Simulation summary

Formula  Case  Method  Remark  (+6/+5) charge transition level above the VBM of amorphous La₂O₃ [eV]  (+4/+3) charge transition level above the VBM of amorphous La₂O₃ [eV]  (+3/+2) charge transition level above the VBM of amorphous La₂O₃ [eV]  (+2/+1) charge transition level above the VBM of amorphous La₂O₃ [eV]
O vacancy with added NH near the interface of amorphous La₂O₃ on amorphous SiO₂  a-La₂O₃ side of interface 1, d = 1.8 Å  TASK  one site in one model; a metastable level in HSE06; the passivant doesn't stay bonded at the defect; includes a wider rearrangement of the stack; an unsure charge correction; the same calculation in HSE06 missed its lab check  1.89  1.97  1.47  2.25